Computed values

crystal, symmetry, system, theory, remark, result
ordered CdS0.5Se0.5, P1, "As substituting for S (As_S) (site 1 of 3), 1 in 6", vdW-DF, doubtful: it includes the strain energy of another functional's geometry, substitution energy E_sub 2.40 eV
ordered NiGe0.5Si0.5, Pmc21, -, PBEsol, -, density of states N(E) averaged over approximately E_F ± 0.2 eV 0.280 states/eV per atom
ScHF2, P4/mmm, "O substituting for F (O_F), 25% O", PW91, -, calculated maximum gap around the Fermi energy 3.784 eV; calculated energy gap between occupied and unoccupied states 0.000 eV
ordered Mg0.5Zn0.5O, R-3m, "(11-20) facet, 6.1 Å film", PBE, -, electron affinity χ 4.08 eV